Simulation summary

Calculations on Cu_Nb in trigonal NbLiO3 with r²SCAN (remark: this charge state isn't settled) yield a dNN(Cu–O) at q = +4 of 1.78 angstrom, a Δr(Cu) from the lattice site, q = +4 of 0.66 angstrom, a dNN(Cu–O) at q = +1 of 1.89 angstrom and a Δr(Cu) from the lattice site, q = +1 of 0.49 angstrom.